{"compound": "V6IrAl", "space_group": "#200", "method": "MS-B86bl", "formation energy from the elements [eV atom⁻¹]": -0.37}
{"compound": "Zr6CuIn", "space_group": "Pm-3", "method": "PET-MAD-S 1.6 (machine-learned potential)", "formation energy from the elements [eV atom⁻¹]": -0.13}
{"compound": "chalcopyrite ZnGeSb2", "space_group": "I-42d", "method": "LDA", "formation energy from the elements [eV atom⁻¹]": 0.02}
{"compound": "NiCu3Ag2", "space_group": "#164", "method": "LDA", "formation energy from the elements [eV atom⁻¹]": 0.14}
{"compound": "AlBAsSb", "space_group": "#160", "method": "LDA", "remark": "doubtful: it includes the strain energy of another functional's geometry", "formation energy from the elements [eV atom⁻¹]": 0.36}
{"compound": "HfTa2W3C6", "space_group": "#99", "method": "LDA", "remark": "doubtful: it includes the strain energy of another functional's geometry", "formation energy from the elements [eV atom⁻¹]": -0.30}
{"compound": "LiBaP", "space_group": "#194", "method": "GGA-PBEsol", "formation energy from the elements [eV atom⁻¹]": -0.95}
{"compound": "HgCd3Se3Te", "space_group": "#156", "method": "AM05", "remark": "doubtful: it includes the strain energy of another functional's geometry", "formation energy from the elements [eV atom⁻¹]": -0.46}
{"compound": "Hf2N2S", "space_group": "#139", "method": "GGA-PBEsol", "formation energy from the elements [eV atom⁻¹]": -1.62}
{"compound": "Be2ZnCdSe4", "space_group": "#82", "method": "PET-OMat-S (machine-learned potential)", "formation energy from the elements [eV atom⁻¹]": -0.71}
{"compound": "Li3Te2", "space_group": "#164", "method": "HSE06", "formation energy from the elements [eV atom⁻¹]": -0.85}
{"compound": "La2Au3Si", "space_group": "Pmm2", "method": "LAK", "remark": "doubtful: it includes the strain energy of another functional's geometry", "formation energy from the elements [eV atom⁻¹]": -0.84}
{"compound": "Ba3SiO", "space_group": "#74", "method": "r²SCAN", "formation energy from the elements [eV atom⁻¹]": -1.42}
{"compound": "RhIn2", "space_group": "#140", "method": "PET-MAD-S 1.6 (machine-learned potential)", "remark": "doubtful", "formation energy from the elements [eV atom⁻¹]": -0.43}
{"compound": "Ag2HgGeTeSSe2", "space_group": "#1", "method": "PBEsol+D3(BJ)", "remark": "doubtful: it includes the strain energy of another functional's geometry", "formation energy from the elements [eV atom⁻¹]": -0.09}
{"compound": "Ba6HfO8", "space_group": "#225", "method": "SevenNet-0 (machine-learned potential)", "formation energy from the elements [eV atom⁻¹]": -2.79}
{"compound": "ordered InSb0.25P0.75", "space_group": "#8", "method": "WC", "remark": "doubtful: it includes the strain energy of another functional's geometry", "formation energy from the elements [eV atom⁻¹]": -0.14}
{"compound": "C3Si5Ge8", "space_group": "#160", "method": "r²SCAN+rVV10", "remark": "doubtful: it includes the strain energy of another functional's geometry", "formation energy from the elements [eV atom⁻¹]": 0.43}
{"compound": "TaRhFe", "space_group": "#194", "method": "PET-OMat-S (machine-learned potential)", "formation energy from the elements [eV atom⁻¹]": -0.25}
{"compound": "Ti2SiC", "space_group": "#160", "method": "LAK", "remark": "doubtful: it includes the strain energy of another functional's geometry", "formation energy from the elements [eV atom⁻¹]": -0.73}
{"compound": "Nb4C2SiSn", "space_group": "#187", "method": "HSE06", "remark": "doubtful: it includes the strain energy of another functional's geometry", "formation energy from the elements [eV atom⁻¹]": -0.61}
{"compound": "In3AlP3Sb", "space_group": "#25", "method": "SCAN", "remark": "doubtful: it includes the strain energy of another functional's geometry", "formation energy from the elements [eV atom⁻¹]": -0.32}
{"compound": "spinel MgAl2Se4", "method": "r²SCAN+D3(BJ)", "remark": "doubtful: it includes the strain energy of another functional's geometry", "formation energy from the elements [eV atom⁻¹]": -1.12}
{"compound": "LaMnSbO6", "space_group": "P312", "method": "LDA", "remark": "doubtful: it includes the strain energy of another functional's geometry", "formation energy from the elements [eV atom⁻¹]": -2.34}
{"compound": "IrPt4", "space_group": "#87", "method": "N12", "formation energy from the elements [eV atom⁻¹]": 0.05}
{"compound": "cubic BaF2", "system": "relaxed from the fluorite structure", "method": "LAK", "remark": "doubtful: it includes the strain energy of another functional's geometry", "formation energy from the elements [eV atom⁻¹]": -4.29, "experimental value": "formation enthalpy -286.9 kcal/mol (single crystal, 298 K)"}
{"compound": "InAlB2Sb3P", "space_group": "Pmm2", "method": "PET-MAD-S 1.6 (machine-learned potential)", "formation energy from the elements [eV atom⁻¹]": 0.18}
{"compound": "TaIr3", "space_group": "#194", "method": "r²SCAN", "formation energy from the elements [eV atom⁻¹]": -0.73}
{"compound": "HgCdS2", "space_group": "P3m1", "method": "LDA", "formation energy from the elements [eV atom⁻¹]": -0.48}
{"compound": "Zr3N2S", "space_group": "P63/mmc", "method": "MACE-MPA-0 (machine-learned potential)", "formation energy from the elements [eV atom⁻¹]": -1.67}
{"compound": "Rb3AlGa2O6", "space_group": "#12", "method": "r²SCAN", "formation energy from the elements [eV atom⁻¹]": -1.99}
{"compound": "Ti2VC2Si", "space_group": "#186", "method": "HSE06", "remark": "doubtful: it includes the strain energy of another functional's geometry", "formation energy from the elements [eV atom⁻¹]": -0.87}